First-principles data

[DFT (r2SCAN)] Cs3RbAg2F9 (P-3m1): electrons per atom (filled shells, Cs 5p) = 5.9, band centre from the valence band top (filled shells, Cs 5p) = -6.33 eV, electrons per atom (filled shells, Rb 4p) = 5.9, band centre from the valence band top (filled shells, Rb 4p) = -8.47 eV, electrons per atom (filled shells, Ag 4d) = 9.1, band centre from the valence band top (filled shells, Ag 4d) = -3.37 eV
[r²SCAN+rVV10] GeIrS4 (C2/m): electrons per atom (filled shells, Ge 4s) = 1.3, band centre from the Fermi level (filled shells, Ge 4s) = -8.86 eV, electrons per atom (filled shells, Ge 4p) = 2.2, electrons per atom (filled shells, Ir 5d) = 7.4, band centre from the Fermi level (filled shells, Ir 5d) = -2.95 eV, electrons per atom (filled shells, S 3p) = 4.4
[DFT (r2SCAN)] Ru2O5 (C2/c): electrons per atom (filled shells, Ru 4d) = 5.6, band centre from the Fermi level (filled shells, Ru 4d) = -4.49 eV, electrons per atom (filled shells, O 2p) = 4.7, band centre from the Fermi level (filled shells, O 2p) = -4.20 eV
[DFT (r2SCAN)] La4Re6O19 (I23): electrons per atom (filled shells, O 2p) = 4.8, band centre from the Fermi level (filled shells, O 2p) = -5.29 eV
[DFT (r2SCAN)] ZrTaCo2Ir2Zn2 (P-4m2): electrons per atom (filled shells, Zr 4d) = 3.3, band centre from the Fermi level (filled shells, Zr 4d) = -2.78 eV, electrons per atom (filled shells, Ta 5d) = 4.1, band centre from the Fermi level (filled shells, Ta 5d) = -3.17 eV, electrons per atom (filled shells, Co 3d) = 7.9, band centre from the Fermi level (filled shells, Co 3d) = -1.95 eV
[DFT (r2SCAN)] Sr2ScInS5 (Cmc21): electrons per atom (filled shells, Sc 3d) = 1.6, electrons per atom (filled shells, In 5s) = 0.9, band centre from the valence band top (filled shells, In 5s) = -6.45 eV, electrons per atom (filled shells, In 5p) = 1.6, electrons per atom (filled shells, S 3p) = 5.0, band centre from the valence band top (filled shells, S 3p) = -1.80 eV
[DFT (r2SCAN)] Ru2RhAl3 (Cmmm): electrons per atom (filled shells, Ru 4d) = 7.6, band centre from the Fermi level (filled shells, Ru 4d) = -2.06 eV, electrons per atom (filled shells, Rh 4d) = 8.5, band centre from the Fermi level (filled shells, Rh 4d) = -2.74 eV, electrons per atom (filled shells, Al 3p) = 2.0, band centre from the Fermi level (filled shells, Al 3p) = -3.78 eV
[r²SCAN+U] CaMoO3 (C2/c): electrons per atom (filled shells, Mo 4d) = 3.8, band centre from the valence band top (filled shells, Mo 4d) = -4.10 eV, electrons per atom (filled shells, O 2p) = 5.1, band centre from the valence band top (filled shells, O 2p) = -4.14 eV
[r²SCAN+rVV10] RaYAgS3 (C2/m): electrons per atom (filled shells, Ag 4d) = 9.9, band centre from the valence band top (filled shells, Ag 4d) = -3.22 eV, electrons per atom (filled shells, Y 4d) = 1.8, electrons per atom (filled shells, S 3p) = 5.1, band centre from the valence band top (filled shells, S 3p) = -2.42 eV
[DFT (r2SCAN)] Mg2NiIrAs2 (Ibam): electrons per atom (filled shells, As 4p) = 4.2, band centre from the Fermi level (filled shells, As 4p) = -4.50 eV
[r²SCAN+rVV10] Na2ThTe3 (C2/m): electrons per atom (filled shells, Th 6d) = 2.4, electrons per atom (filled shells, Th 5f) = 0.6, band centre from the valence band top (filled shells, Th 5f) = -0.67 eV, electrons per atom (filled shells, Te 5s) = 1.7, band centre from the valence band top (filled shells, Te 5s) = -9.68 eV, electrons per atom (filled shells, Te 5p) = 4.7
[DFT (r2SCAN)] La2MgNi3Sb4 (P-4m2): electrons per atom (filled shells, Sb 5s) = 1.6, band centre from the Fermi level (filled shells, Sb 5s) = -10.19 eV, electrons per atom (filled shells, Sb 5p) = 3.7, band centre from the Fermi level (filled shells, Sb 5p) = -3.77 eV
[DFT (r2SCAN)] Nb2Pt9Al (P4/mmm): electrons per atom (filled shells, Nb 4d) = 4.0, band centre from the Fermi level (filled shells, Nb 4d) = -4.34 eV, electrons per atom (filled shells, Pt 5d) = 8.9, band centre from the Fermi level (filled shells, Pt 5d) = -4.31 eV, electrons per atom (filled shells, Al 3p) = 2.2, band centre from the Fermi level (filled shells, Al 3p) = -5.32 eV
[DFT (r2SCAN)] La6Ni2Au (Immm): electrons per atom (filled shells, La 5d) = 2.3, band centre from the Fermi level (filled shells, La 5d) = -1.47 eV, electrons per atom (filled shells, La 4f) = 0.2, band centre from the Fermi level (filled shells, La 4f) = -1.37 eV, electrons per atom (filled shells, Ni 3d) = 8.8, band centre from the Fermi level (filled shells, Ni 3d) = -2.15 eV
[DFT (r2SCAN)] Cs2Am(AsO4)2 (I41/amd): electrons per atom (filled shells, Cs 5p) = 5.9, band centre from the valence band top (filled shells, Cs 5p) = -6.49 eV, electrons per atom (filled shells, Am 6d) = 1.3, band centre from the valence band top (filled shells, Am 6d) = -3.16 eV, electrons per atom (filled shells, Am 5f) = 5.8, band centre from the valence band top (filled shells, Am 5f) = -1.27 eV
[r²SCAN+rVV10] CuHgI2 (P2/m): electrons per atom (filled shells, Cu 3d) = 9.8, band centre from the valence band top (filled shells, Cu 3d) = -1.65 eV, electrons per atom (filled shells, Hg 5d) = 10, band centre from the valence band top (filled shells, Hg 5d) = -6.83 eV, electrons per atom (filled shells, I 5p) = 5.5, band centre from the valence band top (filled shells, I 5p) = -3.00 eV
[r²SCAN+rVV10] Rb11O5I (C2/m): electrons per atom (filled shells, Rb 4p) = 6.0, band centre from the valence band top (filled shells, Rb 4p) = -11.33 eV, electrons per atom (filled shells, O 2p) = 5.4, band centre from the valence band top (filled shells, O 2p) = -0.44 eV, electrons per atom (filled shells, I 5p) = 5.7, band centre from the valence band top (filled shells, I 5p) = -3.64 eV
[DFT (r2SCAN)] Ba4Pd3 (R-3m): electrons per atom (filled shells, Ba 5p) = 6.0, band centre from the Fermi level (filled shells, Ba 5p) = -14.08 eV, electrons per atom (filled shells, Pd 4d) = 9.7, band centre from the Fermi level (filled shells, Pd 4d) = -2.55 eV
[DFT (r2SCAN)] YBi7Ti6O24 (P1): electrons per atom (filled shells, Ti 3d) = 2.0, band centre from the valence band top (filled shells, Ti 3d) = -3.34 eV, electrons per atom (filled shells, O 2p) = 4.9, band centre from the valence band top (filled shells, O 2p) = -2.64 eV
[r²SCAN+rVV10] NiIr3Sb12 (R-3): electrons per atom (filled shells, Sb 5p) = 3.3, band centre from the Fermi level (filled shells, Sb 5p) = -3.95 eV
[DFT (r2SCAN)] TiAgAu (P4/nmm): electrons per atom (filled shells, Ti 3d) = 2.9, band centre from the Fermi level (filled shells, Ti 3d) = -1.68 eV, electrons per atom (filled shells, Ag 4d) = 9.9, band centre from the Fermi level (filled shells, Ag 4d) = -4.83 eV, electrons per atom (filled shells, Au 5d) = 9.6, band centre from the Fermi level (filled shells, Au 5d) = -5.24 eV
[r²SCAN+rVV10] C17H20N2O (P1): electrons per atom (filled shells, C 2p) = 2.8, band centre from the valence band top (filled shells, C 2p) = -4.87 eV, electrons per atom (filled shells, H 1s) = 0.7, band centre from the valence band top (filled shells, H 1s) = -5.42 eV, electrons per atom (filled shells, O 2p) = 4.7, band centre from the valence band top (filled shells, O 2p) = -3.13 eV
[DFT (r2SCAN)] AuIn3Sn (C2/m): electrons per atom (filled shells, Au 5d) = 9.5, band centre from the Fermi level (filled shells, Au 5d) = -5.40 eV, electrons per atom (filled shells, In 5s) = 1.3, band centre from the Fermi level (filled shells, In 5s) = -4.91 eV, electrons per atom (filled shells, In 5p) = 1.8, band centre from the Fermi level (filled shells, In 5p) = -3.53 eV
[DFT (r2SCAN)] NaGa(SO4)2 (C2/m): electrons per atom (filled shells, O 2p) = 4.9, band centre from the valence band top (filled shells, O 2p) = -3.05 eV
[DFT (r2SCAN)] Ba3LaO4 (I4/mmm): electrons per atom (filled shells, Ba 5p) = 5.8, band centre from the Fermi level (filled shells, Ba 5p) = -13.96 eV, electrons per atom (filled shells, La 5d) = 1.5, band centre from the Fermi level (filled shells, La 5d) = -3.63 eV, electrons per atom (filled shells, La 4f) = 0.2, band centre from the Fermi level (filled shells, La 4f) = -3.93 eV
[r²SCAN+rVV10] Y2GaSb (Cmcm): electrons per atom (filled shells, Y 4d) = 2.0, band centre from the Fermi level (filled shells, Y 4d) = -2.16 eV, electrons per atom (filled shells, Ga 4s) = 1.1, band centre from the Fermi level (filled shells, Ga 4s) = -6.14 eV, electrons per atom (filled shells, Ga 4p) = 2.5, band centre from the Fermi level (filled shells, Ga 4p) = -1.81 eV
[r²SCAN+U] Fe2InO4 (C2/m): electrons per atom (filled shells, Fe 3d) = 5.9, band centre from the Fermi level (filled shells, Fe 3d) = -6.13 eV, electrons per atom (filled shells, In 5s) = 0.6, band centre from the Fermi level (filled shells, In 5s) = -7.34 eV, electrons per atom (filled shells, In 5p) = 0.7, band centre from the Fermi level (filled shells, In 5p) = -5.70 eV
[DFT (r2SCAN)] Sc2Cr2C3 (C2/m): electrons per atom (filled shells, Sc 3d) = 1.8, electrons per atom (filled shells, Cr 3d) = 5.0, band centre from the Fermi level (filled shells, Cr 3d) = -2.56 eV, electrons per atom (filled shells, C 2p) = 3.3, band centre from the Fermi level (filled shells, C 2p) = -3.43 eV
[r²SCAN+rVV10] C8H3ClO3 (P-1): electrons per atom (filled shells, Cl 3p) = 5.0, band centre from the valence band top (filled shells, Cl 3p) = -2.60 eV
[DFT (r2SCAN)] Sc2TiPd9 (P4/mmm): electrons per atom (filled shells, Sc 3d) = 1.7, band centre from the Fermi level (filled shells, Sc 3d) = -2.58 eV, electrons per atom (filled shells, Ti 3d) = 2.6, band centre from the Fermi level (filled shells, Ti 3d) = -2.48 eV, electrons per atom (filled shells, Pd 4d) = 9.3, band centre from the Fermi level (filled shells, Pd 4d) = -2.86 eV
[DFT (r2SCAN)] Sr2Au3Sn6 (P-62m): electrons per atom (filled shells, Au 5d) = 9.6, band centre from the Fermi level (filled shells, Au 5d) = -5.43 eV, electrons per atom (filled shells, Sn 5s) = 1.6, band centre from the Fermi level (filled shells, Sn 5s) = -7.43 eV, electrons per atom (filled shells, Sn 5p) = 2.8, band centre from the Fermi level (filled shells, Sn 5p) = -3.34 eV
[DFT (r2SCAN)] Mn2Co4GaAl (P4/mmm): electrons per atom (filled shells, Mn 3d) = 5.7, band centre from the Fermi level (filled shells, Mn 3d) = -2.14 eV, electrons per atom (filled shells, Co 3d) = 8.0, band centre from the Fermi level (filled shells, Co 3d) = -1.63 eV, electrons per atom (filled shells, Ga 4s) = 1.2, band centre from the Fermi level (filled shells, Ga 4s) = -7.43 eV